Calculated properties

Within HISS + transition-state theory with r²SCAN prefactors, H interstitial in amorphous In-Mg-O (In:Mg = 5:1) (145-atom sample no. 1) (remark: a learned potential made the glass; the activation energy is too high, to judge by measurements on In-Ga-Zn oxides) is found to have an activation energy of diffusion for the defect in the +1 charge state, 100–400 °C of 1.35 eV and a log10 D0 (cm²/s), q = +1, 100–400 °C of -1.7.
Within r2SCAN, the Y–Ta complex (Y(Hf)–Ta(Hf)) in monoclinic hafnium oxide (charge 0) (remark: such values missed their lab check) is found to have an initial-state ΔBE(O 1s) vs. defect-free crystal (single atom at r = 4.2 Å from defect center) of -0.17 eV.
Within PBEsol, the band of the Al-O stretch of O bonded to Al, Ga and In (mixed with the In-O stretch of O bonded to Al, Ga and In; the lower in wavenumber of 2 such; one mode per cell) at the reacting site after the step O-H* + O-AlMe2* → (O)2AlMe* + CH4 (earlier: AlMe3 monomer binds at O-H and loses Me as CH4) on amorphous InGaZnO₄ with 6.9 OH/nm² (1.2 nm² cell) (remark: such values missed their lab check in r2SCAN+rVV10; one small patch, and a learned potential made the glass; another conformer than in r2SCAN+rVV10; the product may have lower forms) is found to have a harm. freq. of 550 cm⁻¹.
the aqueous half-reaction [TiF2(OH)2(H2O)2] + e⁻ ⇌ [TiF2(OH)2(H2O)2]⁻ was studied in LC-ωPBE-D3(BJ)/SMD//B3LYP-D4 with no outer waters and a literature proton hydration energy (remark: the same calculation in ωB97M-V/SMD missed its lab check; the method's mean absolute error on like measurements is 0.44 V), where its standard electrode potential vs SHE equals -0.82 V.